Task: estimate the r2SCAN+U result for Ba2Sr2Ni8V7MoO32 (space group P1).
Answer: bulk elastic modulus 99 GPa

Task: estimate the r²SCAN result for the (100) facet of BeCoAlO4 (space group Pnma) (spin-restricted).
Answer: specific surface energy 2.31 J/m²

Q: What does r²SCAN give for Ta5IrGa2 (space group I4/mcm)?
A: The atomic volume is 16.9 Å³/atom.

Task: estimate the r2SCAN+rVV10 result for ordered Sn0.125Si0.875 (space group Cmcm).
Answer: G 50 GPa and modulus of elasticity 127 GPa

Task: estimate the spin-polarised G0W0 from r2SCAN (with PBEsol+U's spin-orbit coupling added) result for MnTiO4 (space group P-421m) (start: r²SCAN).
Answer: r2SCAN+G0W0 band gap with SOC 2.12 eV, exchange splitting of the conduction band edge from G0W0 on top of r2SCAN including spin-orbit coupling 0.00 eV and position of the lowest empty d state relative to the CBM from r²SCAN-based G₀W₀ with spin-orbit coupling 0.00 eV

Task: estimate the r²SCAN result for SrCa3LaYHf8Cu3Te6 (space group I4/mmm).
Answer: atomic volume 26.1 Å³/atom

Q: What does r²SCAN give for V3Ge5As (space group C2)?
A: The D_calc is 7.48 g cm⁻³, the energy above the convex hull of competing phases is 171 meV per atom, the E_coh is 4.16 eV atom⁻¹ and the DOS at EF is 0.24 per eV per atom.

Q: What does r2SCAN+rVV10 give for AlNbCl8 (space group Immm)?
A: The bulk elastic modulus is 9 GPa.